ThRhAs [No. 215] was studied in AM05 (remark: doubtful: it includes the strain energy of another functional's geometry), where its ΔE vs. F-43m order equals 563.6 meV per atom. LiScPdGe [No. 93] was studied in SCAN (remark: doubtful: it includes the strain energy of another functional's geometry), where its ΔE vs. F-43m order equals 324.3 meV per atom. HfIrSb [No. 129] was studied in PET-OMat-S (machine-learned potential), where its ΔE vs. F-43m order equals 255.2 meV per atom. AuZnAs [No. 129] was studied in AM05 (remark: doubtful: it includes the strain energy of another functional's geometry), where its ΔE vs. F-43m order equals 67.85 meV per atom. MgLaYAl [P42/mmc] was studied in HSE03 (remark: doubtful: it includes the strain energy of another functional's geometry), where its ΔE vs. F-43m order equals 20.43 meV per atom. Within SevenNet-l3i5 (machine-learned potential), BaSrHgGe [No. 129] is found to have a ΔE vs. F-43m order of 38.30 meV per atom. Within PET-OMat-S (machine-learned potential), TiMnIrRu [No. 129] is found to have a ΔE vs. F-43m order of 11.60 meV per atom. IrRhZnAl [No. 131] was studied in PBEsol, where its ΔE vs. F-43m order equals 10.41 meV per atom. Within PET-OMat-S (machine-learned potential), MoMnAs [No. 129] is found to have a ΔE vs. F-43m order of 248.3 meV per atom. Within PET-OMat-S (machine-learned potential), GdPdBi [No. 131] is found to have a ΔE vs. F-43m order of 319.3 meV per atom. TiCoNiAl [No. 131] was studied in PET-OMat-S (machine-learned potential), where its ΔE vs. F-43m order equals 93.97 meV per atom. SrCaFeGeO6 [P4/nmm] was studied in WC (remark: doubtful: it includes the strain energy of another functional's geometry), where its ΔE vs. F-43m order equals -30.00 meV per atom. Within AM05, CsRbSnI6 [No. 129] (remark: doubtful: it includes the strain energy of another functional's geometry) is found to have a ΔE vs. F-43m order of -0.500 meV per atom. Within LDA, LiNbIrAl [No. 129] (remark: doubtful: it includes the strain energy of another functional's geometry) is found to have a ΔE vs. F-43m order of 226.7 meV per atom. RuFeCoGa [No. 111] was studied in LDA (remark: doubtful: it includes the strain energy of another functional's geometry), where its ΔE vs. F-43m order equals -7.731 meV per atom. TbPtAs [No. 131] was studied in SevenNet-0 (machine-learned potential), where its ΔE vs. F-43m order equals 188.1 meV per atom.